* transition state of the gas-phase ligand exchange Rh(Me-amd)(CO)2 + Si2H6 → RhH(CO)2 + CH3NC(CH3)N(CH3)SiH2SiH3, singlet path; Me-amd: N,N'-dimethylacetamidinate: ωB97X-D3(BJ) Rh-N distance (breaking bond) 2.06 Å, Rh-N Mayer bond order (breaking bond) 0.52, Si-H distance (breaking bond) 1.56 Å, Si-H Mayer bond order (breaking bond) 0.63, Rh-H distance (forming bond) 1.77 Å, Rh-H Mayer bond order (forming bond) 0.35